Relaxed structures from a DFT study of an ordered monolayer of the amine C18H39N (R-NH2 → RNH2*, R = octadecyl) on bare NiAl(110)

They can include metastable forms, forms that only their symmetry keeps from distorting, and reference structures, such as a clean host or a free molecule. Many lattices were held, and may come from another functional. Learned potentials proposed many of the starting structures, and made any amorphous part.

A slab (8 Al, 18 C, 39 H, 1 N and 8 Ni atoms), relaxed in rev-vdW-DF2 with the first 8 atoms held:
74
Lattice="-2.8575 4.0411 0 -2.8575 -4.0411 0 0 0 48" pbc="T T F"
Ni -2.857 -2.02 1
Al -4.286 0 1
Al -1.429 0 1
Ni -2.857 2.021 1
Al -1.429 -2.021 3.021
Ni -2.857 0 3.021
Ni 0 0 3.021
Al -1.429 2.021 3.021
Al -4.288 -0.013 5.031
Ni -2.836 -2.019 5.053
Al -1.427 0.005 5.06
Ni -2.876 2.021 5.051
Ni -5.683 -0.009 6.969
Ni -2.893 -0.015 6.959
Al -1.432 1.984 7.155
Al -4.273 1.996 7.34
N -1.535 -1.609 9.421
H -2.457 -1.144 9.39
H -0.84 -0.854 9.525
H -4.573 0.443 10.059
H -2.191 1.019 10.347
C -4.307 1.423 10.503
C -2.913 1.353 11.117
H -2.187 -2.393 11.295
H -2.591 2.369 11.419
H -3.234 -0.577 12.045
H -0.796 -0.114 12.295
C -2.889 0.434 12.338
C -1.52 0.327 13.006
H -3.627 0.798 13.08
H -1.14 1.344 13.23
H -1.961 -1.499 14.082
H -2.339 2.888 14.239
C -1.543 -0.494 14.295
C -3.026 3.395 14.944
H -2.242 -0.025 15.014
H -5.447 0.358 15.119
H -3.521 1.633 16.1
H -3.878 -2.138 16.187
C -3.059 2.627 16.266
C -4.536 -1.596 16.894
H -0.867 -0.89 16.979
H -4.065 -0.602 17.039
H -2.534 -3.081 18.144
H -2.187 0.716 18.092
C -1.708 1.706 18.231
C -3.18 -2.523 18.849
H -2.357 2.254 18.941
H -2.7 -1.531 18.973
H -0.832 -0.189 20.078
H -4.033 0.044 20.11
C -3.204 -3.241 20.197
C -4.673 0.615 20.81
H -0.989 1.364 20.902
H -4.187 1.606 20.919
H -2.666 -0.846 22.093
H -2.324 2.965 22.062
C -4.695 -0.085 22.168
C -3.308 -0.266 22.786
H -5.336 0.488 22.867
H -2.821 0.725 22.887
H -3.825 -1.946 24.047
H -1.313 -1.72 24.105
C -3.341 -0.954 24.15
C -1.96 -1.129 24.784
H -3.989 -0.375 24.836
H -1.471 -0.139 24.878
H -2.492 -2.792 26.058
H -2.812 1.486 26.134
C -2.005 -1.802 26.157
H -2.654 -1.212 26.83
C -3.48 2.073 26.788
H -3 3.052 26.952
H -3.535 1.561 27.761

A slab (8 Al, 18 C, 39 H, 1 N and 8 Ni atoms), relaxed in rev-vdW-DF2 with the first 8 atoms held:
74
Lattice="5.7149 0 0 0 4.0411 0 0 0 48" pbc="T T F"
Al 1.429 0 1
Al 4.286 0 1
Ni 0 2.021 1
Ni 2.857 2.021 1
Ni 0 0 3.021
Ni 2.857 0 3.021
Al 1.429 2.021 3.021
Al 4.286 2.021 3.021
Al 1.429 0 5.038
Ni 5.701 2.02 5.05
Al 4.284 0.001 5.071
Ni 2.87 2.02 5.054
Ni 0.006 0.005 6.968
Ni 2.847 0.009 6.971
Al 1.428 2.033 7.134
Al 4.289 2.039 7.357
N 4.12 1.889 9.514
H 3.361 1.189 9.567
H 5.708 0.566 9.715
H 3.739 2.78 9.86
H 0.38 2.241 10.076
C 5.328 1.463 10.244
C 5.17 1.187 11.736
H 1.163 3.907 11.764
H 4.401 0.405 11.9
H 1.542 1.54 12.164
C 0.792 0.742 12.333
H 4.804 2.093 12.259
H 2.499 3.169 13.744
C 0.75 0.396 13.82
H 0.015 3.628 13.995
H 2.84 0.799 14.204
H 0.384 1.269 14.396
C 2.119 4.012 14.355
H 3.913 2.4 15.695
C 2.119 3.603 15.827
H 1.419 2.759 15.976
H 4.197 0.025 16.21
C 3.507 3.21 16.335
H 1.725 0.394 16.442
H 5.352 1.605 17.631
C 3.527 2.754 17.794
H 2.854 1.884 17.918
H 5.592 3.266 18.183
C 4.926 2.388 18.29
H 3.107 3.553 18.436
H 1.083 0.775 19.554
C 4.96 1.9 19.737
H 4.3 1.019 19.845
H 1.307 2.431 20.123
C 0.65 1.546 20.222
H 4.53 2.679 20.397
H 2.537 3.968 21.48
C 0.691 1.043 21.665
H 0.036 0.157 21.764
C 2.099 0.695 22.148
H 2.752 1.584 22.053
H 0.255 1.813 22.332
H 3.99 3.124 23.415
C 2.138 0.189 23.59
H 1.491 3.337 23.683
H 4.193 0.744 23.982
C 3.546 3.892 24.08
H 1.692 0.953 24.256
H 5.437 2.297 25.336
C 3.586 3.395 25.524
H 2.943 2.499 25.624
H 5.64 3.955 25.905
C 4.999 3.061 26.008
H 3.14 0.118 26.189
C 5.037 2.562 27.451
H 4.404 1.67 27.579
H 0.345 2.294 27.762
H 4.668 3.332 28.146

A slab (8 Al, 18 C, 39 H, 1 N and 8 Ni atoms), relaxed in rev-vdW-DF2 with the first 8 atoms held:
74
Lattice="-2.8575 4.0411 0 -2.8575 -4.0411 0 0 0 48" pbc="T T F"
Ni -2.857 -2.02 1
Al -4.286 0 1
Al -1.429 0 1
Ni -2.857 2.021 1
Al -1.429 -2.021 3.021
Ni -2.857 0 3.021
Ni 0 0 3.021
Al -1.429 2.021 3.021
Ni -2.88 -2.019 5.038
Al -4.287 0.014 5.047
Al -1.429 -0.009 5.05
Ni -2.833 2.024 5.059
Ni -2.864 0.004 6.969
Ni -2.857 4.034 6.972
Al -1.442 -2.019 7.137
Al -4.257 -2.029 7.347
H -2.655 1.623 9.451
N -1.718 2.057 9.469
H -4.709 -0.983 9.671
H -0.424 0.504 9.969
H -1.952 -1.443 10.119
C -3.709 -2.646 10.469
C -2.601 -1.732 10.969
H -1.454 1.045 11.326
H -3.049 -0.795 11.351
H -4.173 0.734 11.699
H -2.853 2.844 11.973
C -1.8 -2.393 12.091
C -3.598 2.542 12.732
H -2.496 -2.741 12.878
H -1.215 -0.561 13.076
H -2.462 0.915 13.594
H -3.892 -1.064 13.772
C -2.895 1.881 13.917
C -4.655 -1.299 14.539
H -3.643 1.624 14.69
H -5.084 -0.324 14.841
H -3.552 -2.921 15.449
H -2.124 -0.848 15.615
C -3.983 -1.947 15.748
C -2.894 -1.081 16.376
H -1.892 1.858 16.511
H -3.327 -0.106 16.668
H -4.657 1.342 17.306
H -3.224 3.411 17.461
C -2.23 -1.721 17.594
C -1.141 -0.853 18.22
H -3.001 -1.949 18.356
H -1.573 0.128 18.5
H -2.913 1.578 19.172
H -4.338 -0.392 19.321
C -3.345 2.559 19.449
C -5.117 -0.61 20.077
H -1.265 -1.703 20.206
H -2.693 -3.67 20.35
H -4.04 -2.22 21.039
H -2.596 -0.161 21.199
C -4.471 -1.237 21.311
C -3.387 -0.368 21.945
H -2.396 2.586 22.063
H -3.816 0.618 22.207
H -2.339 -1.982 22.931
H -0.876 0.06 23.114
C -2.765 -0.994 23.192
C -1.685 -0.134 23.844
H -3.562 -1.201 23.931
H -2.107 0.859 24.091
H -3.529 2.293 24.86
C -1.094 -0.757 25.109
H -4.912 0.318 25.063
C -2.88 -3.931 25.764
H -1.907 -0.95 25.832
H -3.297 -2.96 26.078
H -5.308 -0.374 26.655

A slab (20 Al, 36 C, 78 H, 2 N and 20 Ni atoms), relaxed in rev-vdW-DF2 with the first 20 atoms held:
156
Lattice="-8.5724 8.0821 0 -2.8575 -4.0411 0 0 0 48" pbc="T T F"
Ni -2.857 -2.02 1
Al -4.286 0 1
Al -1.429 0 1
Ni -8.572 2.021 1
Ni -5.715 2.021 1
Ni -2.858 2.021 1
Al -10.001 4.041 1
Al -7.144 4.041 1
Al -4.286 4.041 1
Ni -8.572 6.062 1
Al -4.286 -2.021 3.021
Al -1.429 -2.021 3.021
Ni -5.715 0 3.021
Ni -2.857 0 3.021
Ni 0 0 3.021
Al -7.144 2.021 3.021
Al -4.286 2.021 3.021
Ni -8.572 4.041 3.021
Ni -5.715 4.041 3.021
Al -7.144 6.062 3.021
Ni -2.855 -2.021 5.016
Al -1.432 0 5.043
Al -7.142 4.033 5.046
Al -7.146 0.009 5.06
Al -4.28 -0.005 5.056
Ni -8.593 2.026 5.055
Ni -5.695 2.022 5.058
Ni -2.88 2.024 5.067
Al -10.003 4.046 5.067
Ni -8.553 6.065 5.071
Ni -5.702 0.001 6.965
Ni -2.838 -0.005 6.986
Ni -0.035 -0.006 6.979
Ni -8.55 4.04 6.969
Ni -5.733 4.036 6.978
Al -4.269 -2.014 7.151
Al -7.146 2.003 7.173
Al -10.018 6.032 7.175
Al -4.27 1.993 7.363
Al -7.146 6.04 7.38
H -10.635 3.377 9.35
H -4.155 3.358 9.42
N -4.255 2.33 9.452
N -7.234 6.543 9.462
H -3.481 -0.307 9.723
H -9.128 2.793 9.684
H -5.214 2.139 9.773
H -2.27 1.835 9.914
H -6.863 3.867 9.904
H -8.801 5.356 10.175
C -3.266 1.73 10.382
C -7.806 5.689 10.528
C -3.556 0.266 10.668
C -6.913 4.492 10.818
H -4.599 0.162 11.026
H -5.878 4.846 11.005
H -2.736 -2.401 11.256
H -1.558 -0.213 11.335
H -3.251 2.301 11.331
H -6.56 1.767 11.433
H -7.961 6.28 11.451
C -2.594 -0.29 11.717
H -8.437 3.353 11.875
C -7.387 3.679 12.022
C -2.884 -1.732 12.128
C -6.506 2.461 12.298
H -3.95 -1.824 12.407
H -5.448 2.787 12.366
H -2.635 0.351 12.622
H -10.715 3.764 12.893
H -7.402 4.327 12.921
H -5.997 -0.189 12.989
H -9.527 5.974 13.044
C -2.025 -2.203 13.303
H -7.923 1.353 13.51
C -6.872 1.703 13.572
C -10.887 4.448 13.747
C -5.952 0.514 13.845
H -4.901 0.866 13.891
H -0.529 0.311 13.999
H -2.187 -1.519 14.161
H -6.834 2.399 14.432
H -2.539 1.919 14.546
H -7.268 5.922 14.485
H -8.971 4.107 14.696
C -10.043 3.99 14.936
C -6.289 -0.238 15.131
H -4.48 3.444 15.085
C -5.359 -1.42 15.404
C -7.456 6.587 15.351
H -4.312 -1.059 15.457
H -8.527 6.467 15.596
H -10.237 4.659 15.799
H -6.248 0.465 15.987
H -1.937 -0.009 16.116
H -6.681 4.01 16.068
H -8.393 2.204 16.289
C -6.607 6.119 16.532
H -3.891 1.507 16.633
C -2.845 1.87 16.689
C -6.867 4.67 16.939
H -3.728 -2.986 17.046
C -1.916 0.691 16.975
H -7.936 4.545 17.191
H -9.657 2.738 17.402
H -2.816 2.575 17.543
H -6.077 2.091 17.67
H -9.932 6.142 17.681
H -4.94 4.333 17.864
C -6.009 4.207 18.115
H -3.323 -0.429 18.179
C -2.278 -0.066 18.252
C -1.353 -1.246 18.546
C -6.262 2.761 18.535
H -8.882 7.199 18.635
H -7.329 2.634 18.795
H -6.196 4.872 18.982
H -2.261 0.636 19.11
H -9.384 4.2 19.241
H -5.464 0.192 19.316
H -4.328 2.439 19.45
H -2.781 -2.371 19.717
C -5.395 2.318 19.713
C -1.737 -2.012 19.811
C -9.393 4.884 20.112
C -5.644 0.881 20.166
H -8.351 5.243 20.227
H -6.71 0.76 20.434
H -5.574 3.001 20.566
H -1.733 -1.317 20.674
H -8.895 2.225 20.796
H -4.854 -1.664 20.962
H -3.705 0.585 21.076
H -10.85 3.751 21.237
C -4.77 0.462 21.348
C -9.807 4.105 21.36
C -8.904 2.911 21.667
C -5.008 -0.972 21.815
H -7.859 3.259 21.788
H -3.208 2.95 22.115
H -4.947 1.155 22.194
H -9.822 4.788 22.232
H -5.564 4.264 22.375
H -1.351 0.501 22.611
H -3.046 -1.281 22.664
H -7.514 5.83 22.789
C -9.327 2.135 22.915
C -4.101 -1.393 22.972
C -5.564 4.981 23.214
C -1.489 1.216 23.439
H -7.378 1.261 23.372
H -4.246 -0.697 23.819
H -2.517 1.092 23.814
H -9.337 2.821 23.782
H -5.89 4.439 24.116
H -3.656 -3.114 24.247

A slab (20 Al, 36 C, 78 H, 2 N and 20 Ni atoms), relaxed in rev-vdW-DF2 with the first 20 atoms held:
156
Lattice="2.8575 8.0821 0 -5.7149 4.0411 0 0 0 48" pbc="T T F"
Ni -2.857 2.021 1
Ni 0 2.021 1
Al -4.286 4.041 1
Al -1.429 4.041 1
Al 1.429 4.041 1
Ni -2.857 6.062 1
Ni 0 6.062 1
Al -1.429 8.082 1
Al 1.429 8.082 1
Ni -2.858 10.103 1
Ni 0 0 3.021
Al -1.429 2.021 3.021
Ni -2.857 4.041 3.021
Ni 0 4.041 3.021
Al -4.286 6.062 3.021
Al -1.429 6.062 3.021
Al 1.429 6.062 3.021
Ni -2.857 8.082 3.021
Ni 0 8.082 3.021
Al -1.429 10.103 3.021
Al -1.442 4.043 5.029
Ni 0.001 6.063 5.027
Al -1.419 8.078 5.044
Al 1.434 8.081 5.048
Ni -2.837 10.106 5.049
Ni 0.012 2.027 5.057
Al -4.289 4.042 5.067
Al 1.426 4.045 5.062
Ni -2.877 6.069 5.055
Ni -0.017 10.103 5.062
Ni -0.051 4.052 6.95
Ni -2.858 4.04 6.98
Ni -2.824 8.084 6.951
Ni 0.008 8.068 6.979
Ni -2.852 12.112 6.987
Al -1.429 2.007 7.142
Al 1.431 6.04 7.174
Al -1.427 6.063 7.17
Al -4.287 6.04 7.37
Al -1.425 10.064 7.402
H 0.45 3.265 9.31
N -4.396 6.746 9.388
H -3.632 7.445 9.379
N -1.37 10.375 9.512
H -3.371 2.861 9.597
H -2.157 11.043 9.57
H -0.201 7.763 9.857
H -2.711 4.696 9.997
H -2.347 8.759 10.42
H -5.131 5.123 10.485
C -4.377 5.925 10.615
H 0.703 9.1 10.556
C -1.446 9.373 10.603
C -0.208 8.485 10.695
C -2.999 5.328 10.86
H -2.245 6.137 10.879
H 0.905 5.982 11.427
H -4.688 6.527 11.488
H -1.654 2.931 11.57
H -1.602 9.892 11.568
H 1.966 7.29 11.973
C -0.145 7.776 12.05
H -3.849 3.889 12.238
H -0.803 4.333 12.228
C -2.959 4.548 12.173
C 1.006 6.778 12.193
H -1.1 7.248 12.242
C -1.703 3.701 12.364
H -0.064 8.535 12.854
H -3.057 5.255 13.02
H -3.597 8.384 13.042
H -0.536 1.275 13.169
C 1.067 6.159 13.593
H -2.543 9.695 13.584
C -1.664 3.032 13.738
H 0.459 2.614 13.756
H 0.101 5.666 13.816
C -3.511 9.198 13.792
C -0.491 2.074 13.935
H -2.614 2.485 13.905
H 1.165 6.97 14.342
H -1.633 3.815 14.521
H -2.387 6.797 14.658
H -5.065 3.709 14.762
H -1.351 8.128 15.178
C -3.465 8.596 15.198
C -0.454 1.443 15.326
H -4.051 5.043 15.321
H 1.291 4.044 15.414
C -2.309 7.616 15.4
C -5.004 4.515 15.52
H 1.447 9 15.518
H -3.387 9.413 15.941
H -0.396 2.244 16.09
H -1.164 5.228 16.259
H -1.004 10.194 16.363
H -0.131 6.561 16.782
C -2.248 7.02 16.807
H -2.838 3.45 16.894
C -4.955 3.897 16.916
C -1.087 6.045 17.004
H -3.203 6.505 17.031
C -3.79 2.927 17.11
H -3.053 11.457 17.124
H -2.168 7.839 17.549
H -4.888 4.706 17.672
H 0.065 3.654 17.86
H 0.219 8.62 17.968
H 1.094 4.992 18.378
C -1.024 5.444 18.408
H -1.613 1.877 18.492
C -0.872 10.409 18.514
C 0.141 4.473 18.603
H -1.977 4.923 18.628
C 0.292 9.438 18.712
H -1.827 9.89 18.734
H -0.95 6.26 19.153
H -3.657 3.144 19.259
H -4.41 6.13 19.468
H 1.445 7.053 19.586
C 0.208 3.877 20.009
H -3.387 7.476 19.979
H -0.389 0.316 20.098
C 0.351 8.844 20.118
H -0.742 3.353 20.231
C -4.338 6.953 20.207
C 1.517 7.877 20.323
H -0.603 8.324 20.338
H 0.28 4.696 20.75
H 0.42 9.664 20.859
H -3.146 4.584 21.099
H -3.039 9.541 21.201
H -2.141 5.953 21.582
C -4.266 6.366 21.616
C 1.583 7.292 21.734
H -2.015 10.886 21.712
H 0.507 1.788 21.84
C -3.083 5.421 21.823
C -2.966 10.366 21.938
H 0.63 6.773 21.961
H -4.207 7.19 22.352
H 1.657 8.116 22.47
H -1.812 3.089 22.744
H -1.761 7.991 22.828
C -2.993 4.857 23.242
H -0.844 4.484 23.262
C -2.899 9.779 23.348
C -1.787 3.941 23.444
H -0.76 9.35 23.381
H -3.924 4.307 23.473
C -1.718 8.829 23.544
H -3.846 9.251 23.567
H -2.949 5.695 23.962
H -2.839 10.604 24.083
H -1.748 3.535 24.466
H -1.7 8.403 24.559

A slab (20 Al, 36 C, 78 H, 2 N and 20 Ni atoms), relaxed in rev-vdW-DF2 with the first 20 atoms held:
156
Lattice="2.8575 8.0821 0 -5.7149 4.0411 0 0 0 48" pbc="T T F"
Ni -2.857 2.021 1
Ni 0 2.021 1
Al -4.286 4.041 1
Al -1.429 4.041 1
Al 1.429 4.041 1
Ni -2.857 6.062 1
Ni 0 6.062 1
Al -1.429 8.082 1
Al 1.429 8.082 1
Ni -2.858 10.103 1
Ni 0 0 3.021
Al -1.429 2.021 3.021
Ni -2.857 4.041 3.021
Ni 0 4.041 3.021
Al -4.286 6.062 3.021
Al -1.429 6.062 3.021
Al 1.429 6.062 3.021
Ni -2.857 8.082 3.021
Ni 0 8.082 3.021
Al -1.429 10.103 3.021
Al -4.287 4.041 5.048
Ni -2.863 6.062 5.03
Ni -0.005 6.061 5.018
Ni -2.849 10.102 5.019
Ni -2.834 2.02 5.069
Ni -0.017 2.021 5.059
Al -1.429 4.041 5.067
Al -4.281 8.081 5.057
Al -1.431 8.081 5.061
Al 1.428 8.081 5.067
Ni 0.002 0.006 6.987
Ni -2.865 4.035 6.98
Ni 0.007 4.037 6.981
Ni -2.857 8.078 7.011
Ni -0.004 8.087 6.989
Al 1.427 6.067 7.139
Al -4.276 6.056 7.171
Al -1.427 6.053 7.192
Al -1.445 10.101 7.156
Al -1.41 2.009 7.482
N -1.644 2.189 9.533
H -2.55 2.684 9.549
H -0.217 3.74 9.646
H 0.795 6.058 9.667
H 1.04 9.337 9.984
H -4.765 5.587 10.094
C -0.654 2.978 10.321
H -2.775 11.284 10.259
H -0.54 7.703 10.438
H -2.758 9.535 10.483
C 1.02 6.384 10.698
C 0.436 2.094 10.91
N 0.389 7.705 10.877
C -3.186 10.473 10.89
H -3.751 7.658 11.046
H -1.175 3.516 11.135
H 0.579 5.619 11.369
H -0.03 1.329 11.559
H -2.636 5.525 11.657
C -4.263 6.944 11.717
H -3.616 3.326 11.912
H 0.248 7.897 11.873
H -0.867 9.653 11.947
C -2.733 10.634 12.341
C -3.225 6.073 12.42
H 0.917 3.511 12.475
C -1.212 10.565 12.467
H -1.771 7.645 12.741
H 2.615 7.551 12.763
H -3.744 5.306 13.026
H -3.187 9.832 12.956
H -0.696 5.379 13.203
C -2.273 6.852 13.327
H -1.525 3.084 13.426
H -1.753 1.335 13.462
C -0.689 10.548 13.902
C -2.032 2.273 13.983
C -1.229 5.952 13.988
H -2.856 7.377 14.11
H 0.355 7.416 14.223
H -3.826 3.407 14.416
H -1.191 9.736 14.463
H -1.748 5.201 14.613
H 1.29 5.128 14.743
C -0.201 6.688 14.847
H 0.531 2.813 14.916
H 0.276 1.064 14.966
C -1.493 2.227 15.412
C 0.019 2.011 15.482
C 0.791 5.741 15.521
H -0.723 7.287 15.62
H 2.417 7.155 15.716
H -1.75 3.171 15.933
H -2.005 1.421 15.973
H 0.235 5.029 16.16
H -2.392 8.908 16.253
C 1.854 6.45 16.358
H -3.127 6.589 16.424
H -3.389 4.841 16.485
C 0.559 1.973 16.912
C -3.646 5.793 16.991
C -2.883 9.527 17.03
H 1.359 7.068 17.133
H -1.246 10.928 17.221
H 0.304 2.922 17.424
H 0.042 1.173 17.477
H -3.446 8.822 17.671
H -0.353 8.636 17.775
H -1.084 6.334 17.939
C -1.814 10.229 17.866
H -1.346 4.586 18.013
C -3.114 5.763 18.424
C -1.604 5.542 18.511
C -0.841 9.266 18.545
H -2.305 10.855 18.637
H -2.054 2.577 18.718
H -3.371 6.716 18.928
H -3.635 4.968 18.992
H -1.407 8.57 19.194
H 1.693 8.378 19.306
C -2.625 1.89 19.372
H 0.956 6.085 19.468
H 0.688 4.339 19.555
C -1.079 5.523 19.945
C 0.43 5.3 20.043
H -3.113 2.529 20.134
C 1.2 9.014 20.066
H -0.002 2.311 20.231
H -1.337 6.479 20.441
H -1.603 4.733 20.516
H 0.629 8.325 20.716
C -0.59 1.647 20.893
H -4.873 4.065 20.895
H -2.717 9.846 21.021
H -3.028 8.108 21.096
C 0.946 5.288 21.481
H -1.083 2.31 21.632
C -5.356 4.742 21.628
C -3.267 9.071 21.589
H -3.693 6.109 21.737
H 0.706 6.254 21.966
H 0.4 4.516 22.058
H 2.632 8.131 22.306
C -4.275 5.471 22.426
H -2.819 3.848 22.472
H -0.658 9.409 22.555
H -1.077 7.686 22.712
C -2.756 9.038 23.029
H -4.76 6.158 23.145
C -1.271 8.691 23.125
C -3.331 4.53 23.172
H -2.944 10.019 23.504
H -3.346 8.302 23.606
H -2.554 5.087 23.72
H -3.878 3.908 23.899
H -0.913 8.698 24.167
